Computed values

- chalcopyrite lithium indium diselenide: AMSET without the carriers' screening of phonons (r2SCAN's bands fitted to HSE06's, with spin-orbit coupling) share of polar phonons in the pure crystal's scattering of holes at 600 K 95 %, ratio of the best axis's peak power factor with holes at 600 K by AMSET to the worst axis's at that doping 1.0, peak power factor with holes at 600 K by AMSET along the best axis 7.6 μW/(cm K²), conductivity with 10¹⁹ holes per cm³ at 600 K by AMSET 10 S/cm, mobility with 10¹⁹ holes per cm³ at 600 K by AMSET 6 cm²/(V s)
- NaNbSe2 (space group P63/mmc): AMSET without the carriers' screening of phonons (r2SCAN's bands fitted to HSE06's, with spin-orbit coupling) share of polar phonons in the pure crystal's scattering of holes at 600 K 93 %, ratio of the best axis's peak power factor with holes at 600 K by AMSET to the worst axis's at that doping 9.1, peak power factor with holes at 600 K by AMSET along the best axis 43.2 μW/(cm K²), conductivity with 10¹⁹ holes per cm³ at 600 K by AMSET 74 S/cm, mobility with 10¹⁹ holes per cm³ at 600 K by AMSET 46 cm²/(V s)
- ordered BeGe0.5Si0.5As2 (space group I-4): AMSET without the carriers' screening of phonons (r2SCAN's bands fitted to HSE06's, with spin-orbit coupling) share of polar phonons in the pure crystal's scattering of holes at 600 K 82 %, ratio of the best axis's peak power factor with holes at 600 K by AMSET to the worst axis's at that doping 1.0, peak power factor with holes at 600 K by AMSET along the best axis 45.9 μW/(cm K²), conductivity with 10¹⁹ holes per cm³ at 600 K by AMSET 172 S/cm, mobility with 10¹⁹ holes per cm³ at 600 K by AMSET 107 cm²/(V s)
- CdP4 (space group P21/c): AMSET without the carriers' screening of phonons (r2SCAN's bands fitted to HSE06's, with spin-orbit coupling) share of polar phonons in the pure crystal's scattering of holes at 600 K 96 %, ratio of the best axis's peak power factor with holes at 600 K by AMSET to the worst axis's at that doping 2.0, peak power factor with holes at 600 K by AMSET along the best axis 31.5 μW/(cm K²), conductivity with 10¹⁹ holes per cm³ at 600 K by AMSET 58 S/cm, mobility with 10¹⁹ holes per cm³ at 600 K by AMSET 36 cm²/(V s)